Calculated properties

crystal, symmetry, system, functional, remark, result
α-cristobalite SiO2(101) with 4.9 single silanols per nm², -, "band of the Si-O stretch of OH bonded to Si (2 modes per cell) at the reacting site before the step O-Ru(C5H5)* + H2O → O-Ru(OH)* + CpH (earlier: RuCp2 binds at O-H and loses Cp as CpH), 1.6 nm² cell", r2SCAN+rVV10, such values missed their lab check in r2SCAN+rVV10, lowest harmonic normal-mode frequency within the band 910 1/cm; harmonic frequency ω of the band's highest-frequency mode 928 1/cm
amorphous Ga-Zn oxide (Ga:Zn = 1:2), -, "O atom (bonded to 4 Zn; 3.88 Å from the defect) at interstitial H (charge +1; as a hydroxyl; nearest metals Zn at 2.3 Å, Zn at 2.4 Å, Ga at 2.6 Å, Zn at 2.7 Å and Zn at 3.1 Å)", r²SCAN, "not checked against measurements; a learned potential made the glass; includes a lasting rearrangement of the glass; without the cell's charged background, about 0.2 eV higher per unit of positive charge; with the core hole its sign may differ", initial-state O 1s core-level binding energy shift relative to the O average in the defect-free film -0.06 eV; initial-state O 1s core-level shift (CLS) from the same atom's binding energy in the pristine structure 0.05 eV
Si, "Fd3̄m, No. 227", "thallium replacing silicon at the Shockley partial of 30° character, Burgers vector 1/6⟨112⟩, line along ⟨110⟩, glide plane (111), core structure: glide set, with its core atoms paired along the line, one defect per 15.4 Å of line", r²SCAN, -, "d_min(Tl–X) in bulk, X = any neighboring atom, charge state -1 2.53 Å; q_Löwdin(Tl), bulk, defect charge -1 -0.22 e"
isolated W adatom on 2 ML of pseudomorphic Pd on Ru(0001), -, -, r2SCAN+rVV10, the added element's arrangement is assumed, place-exchange energy with a surface atom -3.176 eV
Hf/Ti(0001) (single adatom), -, -, r2SCAN+rVV10, this method missed its lab check on barriers, adatom migration barrier for hopping in the most favorable direction 0.046 eV
Ga vacancy near the interface between Al₂SiO₅ and GaN(0001), -, "4.1 Å into the GaN from interface 2, the N face, (000-1), of GaN against Al2SiO5, at a site bonded to 4 N, Fermi level at the VBM of GaN, against α-Ga", r²SCAN, one site in one model; not checked against measurements, E_f (q = +1) 6.95 eV; E_f (q = 0) 7.44 eV; E_f (q = -1) 8.48 eV; E_f (q = -2) 9.90 eV
Ir(C2H4)2Cp adsorbed on Ir(111) precovered with 3.7 NH per nm², -, lateral cell area: 1.61 nm², optB88-vdW//rev-vdW-DF2, the same calculation in rev-vdW-DF2 missed its lab check on clean surfaces; the layer has a lower arrangement that the search missed; the search may have missed a lower arrangement of the layer; it binds differently on the clean surface, shift in adsorption energy vs. the clean surface (positive if weaker) 0.02 eV
Si₂H₆* → SiH₃SiH₂* + H* over Si-terminated NiSi₂(111) in the presence of 5.2 CH₂CHCH₂ per nm², -, lateral cell area: 1.15 nm², harmonic transition-state theory on optB88-vdW//rev-vdW-DF2, the same calculation in rev-vdW-DF2 missed its lab check on clean surfaces' barriers; the layer has a lower arrangement that the search missed; the surface itself rearranges; counts from the reactant's rearranged layer; the search may have missed a lower arrangement of the layer, "log10 of the probability of reaction per impinging gas molecule at 300 °C, provided the layer does not block it -12.0"
reactant complex of the gas-phase oxidative addition MoHCp(CO)2 + HCl → MoH2CpCl(CO)2, -, spin-zero state, r2SCAN-D4//ωB97X-D3(BJ), not checked against measurements, enthalpy change from the free reactants at 298 K -58.5 kJ/mol
aluminum nitride (AlN), -, "Se on the N site, total spin moment of 0 μB in the +1 charge state and 1 μB in the 0 charge state", DD-r2SCAN, from an extrapolated curve; such values missed their lab check, "E_rel (q = 0, from the q = +1 geometry) 1.29 eV; Huang-Rhys parameter for charge state 0, from the relaxed geometry of charge state +1 22"
zinc telluride (ZnTe), -, Ar interstitial, HSE06, -, "nearest-neighbour Ar–Zn distance, charge state 0 2.76 Å"
non-crystalline InGaZnO₄ formed by cooling at 3 kelvin per picosecond, -, "24 Ga atoms, defect-free, melt-quenched sample 6", r2SCAN with semicore states, such values missed their lab check; a learned potential made the glass, overall mean magnitude of the ⁷¹Ga NMR quadrupolar coupling C_Q 17.3 MHz; magnitude of the ⁷¹Ga quadrupole coupling constant C_Q averaged over the 18 atoms with 4 O nearest neighbors 18.0 MHz; magnitude of the ⁷¹Ga quadrupole coupling constant C_Q averaged over the 5 atoms with 5 O nearest neighbors 15.3 MHz
attack of HF(aq) that breaks the Si–N bond of SiF₃-N(SiH₃)₂ (a cluster representing silicon nitride), -, "microsolvated by 2 extra waters, 1 mol/L etchant, associative route", DLPNO-CCSD(T)/CBS//B3LYP-D4 plus ωB97M-V/SMD solvation, this method missed its lab check; ωB97M-V's Si-N barriers are far below those from measured etch rates, largest free energy barrier at 25 °C measured from the reactants or any preceding minimum 45.3 kJ/mol; base-10 logarithm of the per-bond Eyring rate in s⁻¹ at 25 °C and an etchant concentration of 1 mol L⁻¹ 4.9
vacuum-separated Hf₀.₅Zr₀.₅O₂ (210) slab containing 8 cation planes and constructed from the antipolar orthorhombic structure (space group Pbca), -, "orientation given in the axes of a 10.0 × 5.2 × 5.1 Å cell, Hf planes alternating with Zr planes, 3 H₂O per surface, in-plane cell area 73 Å²", r2SCAN on r2SCAN+rVV10 geometries, not checked against measurements, ΔE vs. bulk m-phase (P21/c) and free H₂O at 0 K 182.1 meV per cation; E_rel of the parent crystal (reference: bulk monoclinic P21/c) 41.3 meV per cation
Dy2O3, Ia-3, "Rh on Dy's site, on the 8a site with 6 O neighbours at a mean 2.28 Å", r²SCAN, -, QTAIM charge of the Rh atom with the defect in the +3 charge state 1.95 e; QTAIM charge of the Rh atom with the defect in the +2 charge state 1.82 e; QTAIM charge of the Rh atom with the defect in the +1 charge state 1.61 e; QTAIM charge of the Rh atom with the defect in the 0 charge state 1.32 e; QTAIM charge of the Rh atom with the defect in the -1 charge state 0.98 e; QTAIM charge of the Rh atom with the defect in the -2 charge state 0.60 e
*SiF₃CH₃ → *CH₃ + *SiF₃ on the Si-terminated (110) facet of Mo₅Si₃, -, -, RPBE//rev-vdW-DF2, "the reactant is unbound in this method, so this means little", E_a from the adsorbed reactant 2.17 eV
bulk crystalline MgF₂, P42/mnm, etch reaction MgF2(s) + THF(g) → MgF2(THF)(g), rev-vdW-DF2//r2SCAN+rVV10, only r2SCAN+rVV10 has a lab check's verdict, overall energy of reaction per atom etched 2.62 eV
Nb-Al compound Nb₃Al, "Pm3̄n, No. 223", "freestanding 0.83-nm-diameter nanowire oriented along the [100] direction, 16 atoms/cell, cell formula Al₄Nb₁₂", RPBE on rescaled r2SCAN geometries, not checked against measurements, "energy ΔE above the bulk crystalline phase (T = 0 K) 1.126 eV atom⁻¹; energy relative to bulk, normalised to the nominal surface area (T = 0 K) 2.10 J/m²"
dissociation of Al(Me-amd)I2* into AlI₂* and Me-amd* on NiAl(100) with Al termination, -, "Me-amd: N,N'-dimethylacetamidinate", r2SCAN+rVV10//rev-vdW-DF2, "the same calculation in rev-vdW-DF2 missed its lab check; a bond is so stretched that an adsorbate may be little more than its pieces; the surface itself rearranges; only an estimate, as no saddle converged; further bonds break past the saddle", E_a from the adsorbed reactant 1.15 eV
a bilayer of PtSSe (S-Pt-Se from the bottom) on HfS2 in AbC AbC stacking, -, "sites lettered from the bottom, anions in capitals, strained to a common lattice", r2SCAN+rVV10, not checked against measurements, calculated band gap 1.13 eV
Mo2C, Pbcn, interstitial Ga, r²SCAN, not checked against measurements, heat of solution of Ga from bulk gallium 4.54 eV
surface reaction AlH(CH₃)₂Cl(ads) + RuCl₃(ads) → Al(CH₃)₂Cl(ads) + RuHCl₃(ads) on Al/Ru-terminated RuAl(110), -, -, r2SCAN+rVV10//rev-vdW-DF2, the same calculation in rev-vdW-DF2 missed its lab check; an earlier saddle may be higher; the slab's lower magnetic state isn't used; the top lies below the separated reactants or products, activation barrier with respect to the separately adsorbed reactants -0.13 eV
titanium silicide (TiSi), "Pnma, No. 62", "vacancy-mediated Co diffusion, on the Si site, paired with a V_Si, axes b < c < a", r²SCAN, this method missed its lab check, activation energy of diffusion at a fixed vacancy concentration 2.63 eV
gallium phosphide (GaP), -, "As on the Ga site, charge +2, atom: As with 4 P at 2.35 Å, part of the defect", r2SCAN ΔSCF, "such values missed their lab check; metastable, as the same atoms form a lower defect; one k-point can split like atoms by about 0.3 eV; less sure, as charge may have moved towards the hole", As 3d core-level shift with respect to As_Ga in the 0 charge state 2.01 eV; final-state contribution to the As 3d core-level shift relative to As on the Ga site in charge state 0 -0.12 eV